r²SCAN+U and HSE06 gives orthorhombic V2SrO5 (space group Pmmn) a high-frequency dielectric constant ε_∞ of 3.76, an ionic dielectric constant of 4.90, an optical refractive index of 1.94, a birefringence Δn of 0.090, a normal-incidence reflectance below the band gap of 0.102 and an electronic polarizability of 12.2 Å³ per formula unit.
r2SCAN gives CaPdF4 (space group I4/mcm) a Raman shift of the strongest line of 515 1/cm, an area percentage of the strongest Raman peak of 52, a Raman efficiency dS/dΩ of the most intense line of 190 ×10⁻⁹ per cm per sr, a Raman scattering efficiency integrated over the whole spectrum of 370 ×10⁻⁹ per cm per sr and a directionally averaged high-frequency permittivity of 2.76.
r2SCAN gives Na4P3 (space group Cmcm) (at 300 K) a 50% quantile of the κ_L-weighted phonon frequency distribution for a 100 nm grain size of 75 1/cm and a 90% quantile of the κ_L-weighted phonon frequency distribution for a 100 nm grain size of 163 1/cm.
HSE06 gives La 3d5/2 core electrons in orthorhombic Y7LaO12 (space group I212121) a core-level binding energy referenced to the VBM of 826.39 eV.
r2SCAN gives orthorhombic MgTe2O5 (space group Pbcn) (T = 600 K) a κ_L along a of 1.7 W/(m·K), a LTC along the b-axis of 1.6 W/(m·K) and a c-axis phonon thermal conductivity k_ph of 1.5 W/(m·K).
r2SCAN predicts that monoclinic CaP2S6 (space group C2/c) has a highest LO frequency of the IR-active modes of 660 1/cm.
r²SCAN with spin–orbit coupling predicts that tetragonal ScCuOSe (space group P4/nmm) has an undoped thermopower at 900 K with ∇T along a of 392 μV/K and an intrinsic Seebeck coefficient along the c axis at 900 K of -677 μV/K.
r2SCAN predicts that orthorhombic Y2CaO4 (space group Cmcm) (T = 300 K) has an ω at 50% κ_ph accumulation of 89 1/cm and an ω at 90% κ_ph accumulation of 243 1/cm.